compound & symmetry & case & method & remark & result & measured \\
\hline
(001) Au$_{2}$Nb surface & #139 & t$_{film}$ = 12.1 Å & HISS & doubtful: it includes the strain energy of another functional's geometry & surface energy per unit area 1.2 J/m^2 & - \\
Hg2Cd4SeSTe4 & C222 & - & PET-OMat-S (machine-learned potential) & - & S-wave velocity of the polycrystalline material 1.513 km s⁻¹; θ$_{D}$^el 156.7 K & - \\
Zn$_{4}$Pd$_{5}$Pt$_{4}$ & - & (110)-cut slab, about 14 Å thick, orientation given in the ordered crystal's axes, with gold in place of the outermost platinum & HSE06 & - & computed bandgap 0.0 eV & - \\
Sc$_{2}$BaTe$_{4}$ & #63 & Cd substituting for Sc, substitution level 1/8 & HSE06 & doubtful: it includes the strain energy of another functional's geometry & ΔE$_{sub}$ 3.5 eV & - \\
(110) WSb$_{2}$S surface & #12 & t$_{film}$ = 12.5 Å & r2SCAN & - & VBM depth below vacuum 4.6 eV & - \\
stannite Cu2ZnSiTe4 & I-42m & - & SOGGA11-X & - & computed largest E$_{g}$ near the Fermi energy 2.688 eV; computed energy separation between the highest filled and lowest empty states 2.688 eV & band gap 1.47 eV (tetragonal) \\
YSc7N8 & Fm-3m & neutral Sc vacancy (site 1 of 2), 32-atom cell & HSE06 & doubtful & computed largest E$_{g}$ near the Fermi energy 0.883 eV & - \\
(110) Rh$_{8}$Cr surface & #139 & t$_{film}$ = 11.3 Å & r2SCAN+rVV10 & - & work function Φ 5.0 eV & - \\